{"formula": "perovskite BaTiO3/CaTiO3 (001) superlattice", "case": "1 and 1 cation planes in turn, stress-free, space group Pmm2", "xc": "r2SCAN+rVV10", "remark": "not checked against measurements", "mean bond length of Ba [Å]": 2.826, "shortest bond of Ba [Å]": 2.757, "effective coordination number of Ba": 11.8, "largest displacement of Ba from its ideal site [Å]": 0.13, "mean bond length of Ca [Å]": 2.585, "shortest bond of Ca [Å]": 2.462}